Calculations on Mo(N(CH3)2)3 adsorbed on Si-terminated tetragonal MoSi2(112) precovered with 15.7 Si per nm² (1.65 nm² of surface per periodic cell) with rev-vdW-DF2 (remark: the surface itself rearranges; an adsorbed state may be short-lived; the search may have missed a lower arrangement of the layer; the layer is metastable) yield a shortest bond from adsorbate Mo to surface Si of 2.38 Å, a shortest bond from adsorbate N to surface Si of 1.82 Å, a longest Mo-N bond length within the adsorbate of 2.48 Å and a C-N bond length within the adsorbate of 1.47 Å.
With rev-vdW-DF2, we obtain for Mo adatom on Si-terminated Mo5Si3(110) a shortest bond from adsorbate Mo to surface Si of 2.36 Å and a shortest bond from adsorbate Mo to surface Mo of 2.84 Å.